Calculated properties

We ran PBEsol on a neutral Pb antisite on the Zn site (PbZn) in monoclinic Pb3Zn2S5 (space group C2/m, #12) (30-atom cell, from the pure elements) and found that its E_f is 0.0 eV.
We ran r2SCAN+rVV10 on a neutral As interstitial (As_{i}) in orthorhombic Sc3AsS2 (space group Immm, #71) (30-atom cell, from the pure elements) and found that its E_f is 4.0 eV.
When the neutral O vacancy (VO) in tetragonal RbO8 (space group P4/mmm, #123) (36-atom cell, O-rich) is calculated with r2SCAN+D3(BJ) (remark: doubtful), the E_f is 1.3 eV.
When the neutral O vacancy (VO) (2-fold site) in monoclinic Al2O3 (space group Cm, #8) (30-atom cell, O-rich) is calculated with MACE-MPA-0 (machine-learned potential), the E_f is 6.0 eV.
We ran r²SCAN on the neutral S vacancy (VS) in tetragonal In2TeS4 (space group I4/m, #87) (28-atom cell, from the pure elements) and found that its E_f is 1.6 eV.
When the neutral Mn vacancy (VMn) in orthorhombic MnPt2Cu5 (space group Pbam, #55) (32-atom cell, from the pure elements) is calculated with r2SCAN+rVV10 (remark: doubtful: it includes the strain energy of another functional's geometry), the E_f is 2.4 eV.
When the neutral In vacancy (VIn) in orthorhombic InGa3AlN5 (space group Imm2, #44) (50-atom cell, from the pure elements) is calculated with TM (remark: doubtful: it includes the strain energy of another functional's geometry), the E_f is 5.2 eV.
We ran MACE-MPA-0 (machine-learned potential) on the neutral O interstitial (O_{i}) in hexagonal RuI3 (space group P63/mcm, #193) (24-atom cell, I-rich) (remark: doubtful: it includes the strain energy of another functional's geometry) and found that its E_f is 0.1 eV.
We ran PBEsol on the neutral Pt vacancy (VPt) (site 2 of 5) in tetragonal MoCrPt14 (space group P4/mmm, #123) (32-atom cell, from the pure elements) and found that its E_f is 1.0 eV.
We ran r²SCAN on the neutral vanadium vacancy (Vac_{V}) (site 1 of 3) in tetragonal V6MoFe (space group P4/mmm, #123) (32-atom cell, from the pure elements) and found that its E_f is 2.0 eV.
When a neutral Se-on-S antisite (site 1 of 2) in MnGa2S2Se2 (space group P1) (35-atom cell, from the pure elements) is calculated with r²SCAN, the E_f is 0.3 eV.
We ran PBEsol on the neutral Zn vacancy (VZn) (site 1 of 2) in tetragonal HfTiIr4Zn2 (space group P4/mmm, #123) (32-atom cell, from the pure elements) and found that its E_f is 2.3 eV.
We ran OFR2 on the neutral N vacancy (Vac_{N}) (next to 6 Zr) in trigonal Zr2VCN2 (space group P3m1, #156) (24-atom cell, from the pure elements) (remark: doubtful: it includes the strain energy of another functional's geometry) and found that its E_f is 3.5 eV.
When a neutral Hf-on-Sn antisite (site 1 of 2) in HfSn2GeO8 (space group Cm) (36-atom cell, from the pure elements) is calculated with HSE06 (remark: doubtful), the E_f is -5.7 eV.
We ran PBEsol on the neutral N vacancy (VN) in tetragonal Ga2NP (space group P-4m2, #115) (32-atom cell, from the pure elements) and found that its E_f is 2.8 eV.
We ran LDA on a neutral Cd antisite on the Sn site (CdSn) (site 3 of 3) in monoclinic Cd2Sn3ZnO6 (space group Cm, #8) (24-atom cell, from the pure elements) (remark: doubtful: it includes the strain energy of another functional's geometry) and found that its E_f is 2.1 eV.
We ran PBEsol on the neutral Cd vacancy (VCd) (site 2 of 3) in rhombohedral Cd3HgZn3S7 (space group R3m, #160) (42-atom cell, from the pure elements) and found that its E_f is 3.4 eV.
We ran PBEsol on the neutral Al vacancy (VAl) (site 2 of 3) in tetragonal TiRh4Al3 (space group P4/mmm, #123) (32-atom cell, from the pure elements) and found that its E_f is 2.5 eV.
We ran HSE06 on a neutral Ti antisite on the Mo site (TiMo) (next to 2 Co, 10 Mo and 2 Ti) in monoclinic TiMo6Co (space group C2/m, #12) (24-atom cell, from the pure elements) (remark: doubtful: it includes the strain energy of another functional's geometry) and found that its E_f is -0.5 eV.
We ran PBEsol on the neutral Te vacancy (VTe) (next to 6 Pb) in trigonal SrPb2Te3 (space group P-3m1, #164) (24-atom cell, from the pure elements) and found that its E_f is 2.3 eV.
We ran PBEsol on the neutral Ni vacancy (VNi) (next to 9 Ni and 3 Sn) in rhombohedral Ni5Sn (space group R32, #155) (24-atom cell, Ni-rich) and found that its E_f is 0.8 eV.
When a neutral Sc interstitial (Sc_{i}) in hexagonal Sc3Pd2NiSn3 (space group P-62m, #189) (27-atom cell, from the pure elements) is calculated with r²SCAN, the E_f is 3.5 eV.
When a neutral Li-on-Fe antisite (site 3 of 3) in Li4NbFe3O12 (space group P2) (40-atom cell, from the pure elements) is calculated with r2SCAN+rVV10 (remark: not the ground state; doubtful: it includes the strain energy of another functional's geometry), the E_f is 4.8 eV.
When a neutral P antisite on the Pd site (PPd) (4-fold site) in tetragonal La2Pd3AuP4 (space group P-4m2, #115) (40-atom cell, from the pure elements) is calculated with PBEsol, the E_f is 2.1 eV.
We ran PBEsol on a neutral N interstitial in TaNbC2 (space group P-6m2) (32-atom cell, from the pure elements) (remark: doubtful) and found that its E_f is 1.5 eV.
When a neutral Te vacancy in BeZn2Se2Te (space group P3m1) (24-atom cell, from the pure elements) is calculated with TM (remark: doubtful: it includes the strain energy of another functional's geometry), the E_f is 3.8 eV.
We ran HSE06+D3(BJ) on the neutral W vacancy (Vac_{W}) (next to 5 S and 1 Se) in monoclinic W2V2S7Se (space group Cm, #8) (24-atom cell, from the pure elements) (remark: doubtful: it includes the strain energy of another functional's geometry) and found that its E_f is 6.6 eV.
We ran LDA on a neutral H interstitial (H_{i}) in tetragonal CaB2H8 (space group P42/m, #84) (44-atom cell, from the pure elements) (remark: doubtful: it includes the strain energy of another functional's geometry) and found that its E_f is 2.2 eV.
When a neutral Ge antisite on the Au site (GeAu) in tetragonal ZrAuGe2 (space group P4/mmm, #123) (32-atom cell, from the pure elements) is calculated with r²SCAN (remark: doubtful), the E_f is 0.8 eV.
We ran PET-MAD-S 1.6 (machine-learned potential) on a neutral La antisite on the In site (LaIn) in hexagonal SrLaIn (space group P63/mmc, #194) (36-atom cell, from the pure elements) and found that its E_f is 2.6 eV.
We ran r2SCAN+SOC on a neutral As antisite on the P site (AsP) in orthorhombic In2BPAs2 (space group Imm2, #44) (30-atom cell, from the pure elements) (remark: doubtful: it includes the strain energy of another functional's geometry) and found that its E_f is 0.0 eV.
When a neutral Al antisite on the Mo site (AlMo) (site 1 of 3) in orthorhombic Mo4AgCuAl10 (space group Pmmm, #47) (32-atom cell, from the pure elements) is calculated with PBEsol, the E_f is 1.7 eV.